Calculated properties

r²SCAN predicts that La6RhO12 (lanthanum rhodium oxide) (space group R-3) has a magnetisation of 0.12 T.
r²SCAN gives Fe14CoSi (iron cobalt silicide) (space group Cmmm) an electrons per atom (filled shells, Fe 3d) of 6.8, a band centre from the Fermi level (filled shells, Fe 3d) of -2.45 eV, an electrons per atom (filled shells, Co 3d) of 7.7, a band centre from the Fermi level (filled shells, Co 3d) of -2.87 eV, an electrons per atom (filled shells, Si 3p) of 3.3 and a band centre from the Fermi level (filled shells, Si 3p) of -4.68 eV.
r²SCAN predicts that YPt3Sb (yttrium platinum antimonide) (space group I4mm) has a nearest neighbours (Pt–Sb) of 2.52 Å and a nearest neighbours (Y–Pt) of 2.94 Å.
r²SCAN predicts that V12GaSi3 (vanadium gallium silicide) (space group Pmmm) has a nearest neighbours (V–V) of 2.28 Å, a nearest neighbours (V–Si) of 2.60 Å and a nearest neighbours (V–Ga) of 2.63 Å.
r²SCAN predicts that SnP2N4 (space group Cmm2) has a mean electron mass of 2.00 m_e.
r²SCAN gives NiPdAs (space group P-62m) an absorption of a small sphere in water (400 to 700 nm) of 17 μm²/μm³ and an absorption of a small sphere in water (700 to 1350 nm) of 6.1 μm²/μm³.
r²SCAN gives the Ti-Pt-Zn compound TiPt6Zn (space group P4/mmm) a mean Bader basin volume (Ti) of 8.6 Å³, a mean Bader basin volume (Pt) of 16.7 Å³ and a mean Bader basin volume (Zn) of 10.0 Å³.
HSE06 gives SrFe3C4O12 (space group R3) a theoretical band gap of 3.8 eV.